Calculated properties

With DFT (r2SCAN), we obtain for an O atom (bonded to 1 Ga and 2 Zn; 3.34 Å from the defect) (the higher in shift of 2 such) at interstitial H (charge +1; as a hydroxyl; nearest metals Zn at 2.4 Å, Ga at 2.5 Å, Zn at 2.6 Å, Zn at 2.6 Å and Zn at 2.8 Å) in gallium zinc oxide (amorphous, 1 Ga per 5 Zn) (remark: not checked against measurements; a learned potential made the glass; includes a lasting rearrangement of the glass; without the cell's charged background, about 0.2 eV higher per unit of positive charge; with the core hole its sign may differ) an initial-state O 1s binding-energy shift (relative to its element's mean in the defect-free film) of -0.22 eV and an initial-state O 1s binding-energy shift (relative to the same atom without the defect) of 0.01 eV. Calculations on an O atom (bonded to 1 In, 2 Ga and 1 Zn; 2.91 Å from the defect) at an O vacancy (charge +2; the missing O was bonded to 3 Ga and 1 Zn; nearest metals Ga at 2.1 Å, Ga at 2.3 Å, Ga at 2.3 Å, Zn at 2.4 Å and Ga at 3.0 Å) in amorphous phase of In-Ga-Zn-O with 1:3:2 cation stoichiometry with DFT (r2SCAN) (remark: not checked against measurements; a learned potential made the glass; without the cell's charged background, about 0.2 eV higher per unit of positive charge; with the core hole its sign may differ) yield an initial-state O 1s binding-energy shift (relative to its element's mean in the defect-free film) of 0.50 eV and an initial-state O 1s binding-energy shift (relative to the same atom without the defect) of 0.21 eV.